Calculated properties

Task: estimate the r2SCAN+rVV10 result for P42/nmc tetragonal ZrO2 containing 6.25% silicon on the metal sites (in-plane cell vectors of the polar phase's (001) plane scaled by -2% biaxial strain, own orientation of lowest energy, one special quasi-random Zr30Si2O64 cell).
Answer: Born effective charge Z* of Si (average) 3.89 e, Born effective charge Z* of Zr (average) 5.41 e and Born effective charge Z* of O (average) -2.66 e